DFT results

DFT-HSE06 run on IrBr3 (iridium(III) bromide) (space group C2/m) finished: hole effective mass (harmonic mean over directions) = 1.248 m0
DFT-r2SCAN run on Si3GeO8 (space group P21212) finished: hole effective mass (harmonic mean over directions) = 2.738 m0, energy of mixing ΔE_mix (reference states: SiO2 and GeO2, both in space group P212121) = 9.319 meV/atom
HISS run on VBaF6 (space group R-3m) (remark: doubtful) finished: hole effective mass (harmonic mean over directions) = 5.624 m0
WC run on GaIn3Sc2N6 (space group C2/m) (remark: doubtful) finished: hole effective mass (harmonic mean over directions) = 0.675 m0
DFT-PBEsol run on Cd2Zn2TeS3 (space group Cm) (remark: doubtful: the gap is so narrow that the bands may be inverted) finished: hole effective mass (harmonic mean over directions) = 0.290 m0
rVV10 run on orthorhombic silicon diphosphide (space group Pnma), 2D slab, 3L finished: hole effective mass (harmonic mean over directions) = 0.605 m0
DFT-r2SCAN run on BiSrBaAt (space group R3m) finished: hole effective mass (harmonic mean over directions) = 0.478 m0
rev-vdW-DF2 run on In7AlSe8 (space group Cm) finished: hole effective mass (harmonic mean over directions) = 0.131 m0, energy of mixing ΔE_mix (reference states: InSe and AlSe, both in space group P63/mmc) = 3.262 meV/atom
DFT-HSE06 run on SnPbSSe (space group R-3m) (remark: doubtful: the gap is so narrow that the bands may be inverted) finished: hole effective mass (harmonic mean over directions) = 0.077 m0
DFT-HSE06 run on CaYPS (space group R3m) finished: hole effective mass (harmonic mean over directions) = 0.448 m0, Voigt–Reuss–Hill shear modulus = 49.40 GPa, Hill Young's modulus EH = 119.9 GPa, elastic stiffness coefficient c11 = 137.5 GPa, elastic stiffness coefficient c12 = 35.87 GPa, elastic stiffness coefficient c13 = 39.96 GPa
DFT-PBEsol run on Rb2SSe2 (space group Cmc21) finished: hole effective mass (harmonic mean over directions) = 2.134 m0, Voigt–Reuss–Hill shear modulus = 8.05 GPa, Hill Young's modulus EH = 20.33 GPa, highest Γ-point phonon frequency of the simulation cell = 346.8 1/cm, Poisson's ratio (Hill) = 0.263, longitudinal acoustic velocity (polycrystalline average) = 2.578 km/s
EV93 run on TlLuPo2 (space group R-3m) finished: hole effective mass (harmonic mean over directions) = 0.163 m0
DFT (LDA) run on Ag3TeSe2SF (space group Cm) finished: hole effective mass (harmonic mean over directions) = 0.638 m0
DFT-r2SCAN run on Ga3AlSe6 (space group Cm) finished: hole effective mass (harmonic mean over directions) = 0.507 m0, energy of mixing ΔE_mix (reference states: Ga2Se3 and Al2Se3, both in space group I41md) = 1.497 meV/atom
DFT-PBEsol run on Cd2Cs2Br5Cl (space group I4/mmm) (remark: doubtful) finished: hole effective mass (harmonic mean over directions) = 0.461 m0
DFT-PBEsol run on Ba5SrSO5 (space group Cm) (remark: doubtful) finished: hole effective mass (harmonic mean over directions) = 1.290 m0